- vacuum-separated ZrO$_2$ (001) slab containing 6 cation layers and constructed from the monoclinic structure (space group P21/c), bare: r2SCAN+rVV10 (remark: not checked against measurements) layer-averaged bond length for cation layer 1 (layer 1 outermost, both faces averaged) 2.067 Å, layer-averaged bond length for cation layer 2 (layer 1 outermost, both faces averaged) 2.129 Å, layer-averaged bond length for cation layer 3 (layer 1 outermost, both faces averaged) 2.137 Å
- slab model of the tetragonal HfO$_2$ (101) surface (P42/nmc, free-standing, 5 cation layers), indexed on a 3.6 × 3.6 × 5.2 Å cell, at +1.5% biaxial strain, bare: r2SCAN+rVV10 (remark: not checked against measurements; it may have no barrier to the lower form; only metastable) layer-averaged bond length for cation layer 1 (layer 1 outermost, both faces averaged) 2.113 Å, layer-averaged bond length for cation layer 2 (layer 1 outermost, both faces averaged) 2.130 Å, layer-averaged bond length for cation layer 3 (layer 1 outermost, both faces averaged) 2.141 Å